When Ga4AsN3 (space group P-43m) is calculated with GFN1-xTB (tight binding), the energy of mixing from GaAs and GaN in the F-43m structure is -39.81 meV/atom.